DFT results

crystal	space group	case	functional	result
CrSrBaO4	P2_1/m	(100) facet, 11.1 Å thick	GGA-PBEsol	net moment 0.3 μB per atom
Mo2Ti2C3	R-3m	N substitutional on C (next to 6 Ti), 1 of 12 replaced	r2SCAN+SOC	substitution energy -2.2 eV
Ca2SiTe4	Cmmm	-	PET-OMat-S (machine-learned potential)	elastic Debye temperature 194.5 K
Si4GeSn3	Cmm2	-	HSE03	density of states within about 0.4 eV of the Fermi level 0.029 states/eV per atom